{"compound": "Cd5 Pb1 Se6", "space_group": "C2/m", "method": "GGA-PBEsol", "mean distance from Pb to its 6 nearest neighbours [Å]": 2.970, "mean distance from Cd to its 6 nearest neighbours [Å]": 2.831}